DFT results

[r²SCAN] orthorhombic TiSi2 in Cmcm, isolated [100] nanowire with a diameter of 0.45 nm, made, 4 atoms per repeat, as TiSi3: fraction of bulk bonds broken in the ideal cut (bond cutoff 3.1 Å) = 53 %, share of atoms with fewer nearest neighbours than in the bulk (ideal cut) = 100 %